Relaxed structures from a DFT study of the step O-HfCl2(OH)* + H2O → O-HfCl(OH)2* + HCl (earlier: HfCl4 binds at O-H and loses Cl as HCl, then H2O replaces the grafted group's Cl with OH, releasing HCl) on α-cristobalite SiO2(101) with 4.9 single silanols per nm²

They can include metastable forms, forms that only their symmetry keeps from distorting, and reference structures, such as a clean host or a free molecule. Many lattices were held, and may come from another functional. Learned potentials proposed many of the starting structures, and made any amorphous part.

A slab (1 Cl, 17 H, 1 Hf, 66 O and 32 Si atoms), relaxed in r2SCAN+rVV10 with the first 40 atoms held:
117
Lattice="12.8567 0 0 -2.0524 12.6918 0 0 0 21" pbc="T T F"
H 7.08 2.814 4.75
H 3.353 5.987 4.75
H -0.375 9.16 4.75
H 8.755 12.333 4.75
H 1.73 0.184 5.224
H 10.859 3.357 5.224
H 7.132 6.53 5.224
H 3.405 9.703 5.224
O 5.86 1.102 6.082
Si 6.589 2.542 6.105
O 2.133 4.275 6.082
Si 2.862 5.715 6.105
O 11.262 7.448 6.082
Si -0.866 8.888 6.105
O 7.535 10.621 6.082
Si 8.264 12.061 6.105
O 9.266 0.518 6.524
O 5.539 3.691 6.524
O 1.812 6.864 6.524
O 10.942 10.037 6.524
Si 2.254 0.294 6.593
O 0 2.816 6.648
Si 11.383 3.467 6.593
O 9.129 5.989 6.648
Si 7.656 6.64 6.593
O 5.402 9.162 6.648
Si 3.929 9.813 6.593
O 1.675 12.335 6.648
O 2.383 1.84 7.04
O 11.512 5.013 7.04
O 7.785 8.186 7.04
O 4.058 11.358 7.04
Si 5.232 0.017 7.095
Si 1.505 3.19 7.095
Si 10.634 6.363 7.095
Si 6.907 9.536 7.095
O 7.806 2.577 7.164
O 4.078 5.75 7.164
O 0.351 8.923 7.164
O 9.48 12.096 7.164
Si 9.108 1.72 7.602
O 10.409 2.677 7.617
Si 5.377 4.892 7.602
O 6.68 5.848 7.616
Si 1.65 8.063 7.599
O 2.951 9.022 7.618
Si 10.782 11.238 7.602
O -0.773 12.196 7.616
O 5.238 0.661 8.58
O 1.533 3.847 8.564
O 10.633 7.011 8.574
O 6.935 10.164 8.58
O 8.935 1.138 9.103
O 5.176 4.306 9.093
O 1.447 7.456 9.082
O 10.603 10.663 9.101
Si 4.568 0.44 10.03
O 0.077 2.191 9.978
Si 0.858 3.61 10.004
O 9.196 5.385 10.039
Si 9.984 6.8 10.037
O 5.451 8.542 10.036
Si 6.278 9.929 10.029
O 1.734 11.716 10.016
O -0.162 4.816 10.334
O 5.272 11.167 10.34
O 3.578 1.655 10.401
O 8.983 8.021 10.382
Si 9.436 1.382 10.627
Si 5.683 4.534 10.616
Si 1.946 7.668 10.606
Si -1.759 10.89 10.628
O 7.143 3.886 10.832
O 3.413 7.039 10.837
O 10.897 0.758 10.896
O 2.087 9.243 10.94
O -0.299 10.245 10.875
O 9.542 2.947 10.978
O 5.823 6.103 10.961
O -1.617 12.461 10.976
O 5.753 0.442 11.147
Si 12.45 1.139 11.119
O 2.017 3.635 11.129
Si 8.672 4.305 11.135
O 11.17 6.814 11.137
Si 4.949 7.449 11.136
Si 1.252 10.616 11.112
O 7.425 9.968 11.165
Si 5.052 12.321 11.438
Si 3.347 2.807 11.528
Si -0.382 5.931 11.494
Si 8.778 9.143 11.544
O 8.374 0.601 11.585
O 4.63 3.787 11.593
O 0.9 6.919 11.586
O 10.034 10.158 11.595
O -0.169 1.813 12.585
O 8.793 4.911 12.63
O 5.245 8.01 12.621
O 1.592 11.207 12.576
H 0.739 1.779 12.922
O -0.711 5.205 12.911
O 4.728 11.56 12.89
O 2.976 2.171 12.972
H -0.398 4.301 13.033
H 9.676 5.117 12.961
O 8.633 8.498 13.017
H 5.338 10.854 13.149
H 7.845 7.966 13.178
H 4.633 8.559 13.157
H 3.68 1.808 13.534
Hf 2.753 11.259 14.126
O 3.859 9.599 14.318
Cl 5.28 0.84 14.758
H 3.617 8.985 15.018
O 1.575 10.828 15.549
H 0.827 10.831 16.14

A slab (1 Cl, 17 H, 1 Hf, 66 O and 32 Si atoms), relaxed in rev-vdW-DF2 with the first 40 atoms held:
117
Lattice="12.8567 0 0 -2.0524 12.6918 0 0 0 21" pbc="T T F"
H 7.08 2.814 4.75
H 3.353 5.987 4.75
H -0.375 9.16 4.75
H 8.755 12.333 4.75
H 1.73 0.184 5.224
H 10.859 3.357 5.224
H 7.132 6.53 5.224
H 3.405 9.703 5.224
O 5.86 1.102 6.082
Si 6.589 2.542 6.105
O 2.133 4.275 6.082
Si 2.862 5.715 6.105
O 11.262 7.448 6.082
Si -0.866 8.888 6.105
O 7.535 10.621 6.082
Si 8.264 12.061 6.105
O 9.266 0.518 6.524
O 5.539 3.691 6.524
O 1.812 6.864 6.524
O 10.942 10.037 6.524
Si 2.254 0.294 6.593
O 0 2.816 6.648
Si 11.383 3.467 6.593
O 9.129 5.989 6.648
Si 7.656 6.64 6.593
O 5.402 9.162 6.648
Si 3.929 9.813 6.593
O 1.675 12.335 6.648
O 2.383 1.84 7.04
O 11.512 5.013 7.04
O 7.785 8.186 7.04
O 4.058 11.358 7.04
Si 5.232 0.017 7.095
Si 1.505 3.19 7.095
Si 10.634 6.363 7.095
Si 6.907 9.536 7.095
O 7.806 2.577 7.164
O 4.078 5.75 7.164
O 0.351 8.923 7.164
O 9.48 12.096 7.164
Si 9.109 1.716 7.623
O 10.418 2.678 7.648
Si 5.378 4.887 7.624
O 6.689 5.849 7.648
Si 1.651 8.057 7.621
O 2.961 9.023 7.649
Si 10.783 11.234 7.624
O -0.763 12.196 7.647
O 5.24 0.672 8.592
O 1.538 3.858 8.575
O 10.633 7.023 8.586
O 6.933 10.174 8.593
O 8.927 1.117 9.13
O 5.166 4.282 9.12
O 1.439 7.437 9.111
O 10.586 10.647 9.13
Si 4.562 0.442 10.05
O 0.094 2.168 9.998
Si 0.856 3.611 10.024
O 1.745 11.693 10.032
O 9.201 5.37 10.064
Si 9.978 6.805 10.059
O 5.455 8.527 10.067
Si 6.27 9.936 10.052
O -0.194 4.81 10.349
O 3.541 1.649 10.42
O 8.952 8.023 10.404
O 5.237 11.169 10.361
Si 5.703 4.502 10.649
Si 1.965 7.635 10.643
Si 9.457 1.356 10.659
Si -1.745 10.859 10.663
O 7.165 3.822 10.85
O 10.92 0.698 10.918
O 3.434 6.977 10.867
O -0.282 10.179 10.884
O 9.602 2.93 11.016
O 5.878 6.079 10.996
O 2.139 9.218 10.989
O -1.561 12.437 11.025
Si 1.27 10.587 11.141
O 5.743 0.473 11.188
Si 12.475 1.113 11.158
O 2.014 3.669 11.167
Si 8.693 4.279 11.174
O 11.167 6.844 11.174
Si 4.974 7.419 11.179
O 7.419 10.004 11.204
Si -0.398 5.922 11.533
Si 5.04 12.325 11.482
O 8.387 0.59 11.64
Si 3.335 2.804 11.57
O 0.912 6.894 11.644
Si 8.762 9.141 11.59
O 4.647 3.764 11.651
O 10.048 10.138 11.658
O -0.159 1.802 12.634
O 1.585 11.193 12.619
O 8.791 4.882 12.685
O 5.272 7.968 12.682
O 4.706 11.57 12.948
H 0.759 1.773 12.977
O 2.938 2.161 13.02
H 9.682 5.086 13.028
O -0.757 5.183 12.953
H -0.437 4.269 13.071
O 8.588 8.487 13.071
H 7.758 8 13.225
H 4.66 8.541 13.215
H 5.353 10.899 13.245
H 3.639 1.78 13.593
Hf 2.716 11.215 14.2
O 3.883 9.58 14.389
Cl 5.203 0.797 14.876
H 3.671 8.955 15.103
O 1.507 10.728 15.588
H 0.704 10.603 16.106

A slab (1 Cl, 17 H, 1 Hf, 66 O and 32 Si atoms), relaxed in PBEsol with the first 40 atoms held:
117
Lattice="12.8567 0 0 -2.0524 12.6918 0 0 0 21" pbc="T T F"
H 7.08 2.814 4.75
H 3.353 5.987 4.75
H -0.375 9.16 4.75
H 8.755 12.333 4.75
H 1.73 0.184 5.224
H 10.859 3.357 5.224
H 7.132 6.53 5.224
H 3.405 9.703 5.224
O 5.86 1.102 6.082
Si 6.589 2.542 6.105
O 2.133 4.275 6.082
Si 2.862 5.715 6.105
O 11.262 7.448 6.082
Si -0.866 8.888 6.105
O 7.535 10.621 6.082
Si 8.264 12.061 6.105
O 9.266 0.518 6.524
O 5.539 3.691 6.524
O 1.812 6.864 6.524
O 10.942 10.037 6.524
Si 2.254 0.294 6.593
O 0 2.816 6.648
Si 11.383 3.467 6.593
O 9.129 5.989 6.648
Si 7.656 6.64 6.593
O 5.402 9.162 6.648
Si 3.929 9.813 6.593
O 1.675 12.335 6.648
O 2.383 1.84 7.04
O 11.512 5.013 7.04
O 7.785 8.186 7.04
O 4.058 11.358 7.04
Si 5.232 0.017 7.095
Si 1.505 3.19 7.095
Si 10.634 6.363 7.095
Si 6.907 9.536 7.095
O 7.806 2.577 7.164
O 4.078 5.75 7.164
O 0.351 8.923 7.164
O 9.48 12.096 7.164
Si 9.112 1.718 7.616
O 10.415 2.679 7.636
Si 5.38 4.89 7.619
O 6.686 5.85 7.635
Si 1.652 8.06 7.615
O 2.957 9.024 7.637
Si 10.784 11.237 7.619
O -0.765 12.196 7.635
O 5.232 0.654 8.595
O 1.542 3.852 8.572
O 10.627 7.009 8.588
O 6.919 10.161 8.595
O 8.949 1.129 9.126
O 5.19 4.308 9.124
O 1.451 7.452 9.109
O 10.599 10.676 9.132
O 0.082 2.181 9.986
Si 0.856 3.612 10.014
Si 4.565 0.446 10.057
O 9.162 5.402 10.075
Si 9.974 6.81 10.061
O 5.428 8.552 10.089
Si 6.266 9.939 10.058
O 1.733 11.712 10.072
O -0.185 4.816 10.327
O 3.562 1.664 10.419
O 8.98 8.048 10.403
O 5.258 11.185 10.374
Si 1.942 7.654 10.648
Si 9.449 1.393 10.658
Si 5.685 4.54 10.662
Si -1.764 10.899 10.671
O 7.142 3.878 10.916
O 3.411 7.021 10.905
O -0.306 10.231 10.924
O 10.909 0.763 10.965
O 9.566 2.966 10.997
O 5.837 6.112 11.015
O 2.089 9.233 10.998
O -1.596 12.471 11.041
O 5.751 0.48 11.183
Si 12.469 1.159 11.172
O 2.008 3.664 11.156
Si 8.678 4.316 11.195
O 11.161 6.826 11.172
Si 4.949 7.456 11.209
O 7.418 10 11.199
Si 1.248 10.609 11.171
Si -0.401 5.91 11.518
Si 5.05 12.345 11.48
O 8.382 0.623 11.631
Si 3.331 2.813 11.562
O 4.623 3.792 11.644
O 0.891 6.896 11.632
Si 8.766 9.156 11.586
O 10.029 10.173 11.654
O -0.119 1.871 12.625
O 8.847 4.898 12.703
O 5.264 8.001 12.703
O 1.585 11.185 12.652
H 0.819 1.856 12.925
O -0.754 5.15 12.924
O 2.921 2.175 13.005
H -0.461 4.22 13
H 9.762 5.092 12.993
O 4.718 11.614 12.955
O 8.591 8.508 13.064
H 7.747 8.043 13.214
H 4.677 8.607 13.244
H 5.329 10.901 13.234
H 3.613 1.76 13.575
Hf 2.762 11.239 14.183
O 3.961 9.624 14.346
Cl 5.138 0.833 14.831
H 3.761 9.017 15.078
O 1.643 10.709 15.617
H 0.882 10.585 16.195
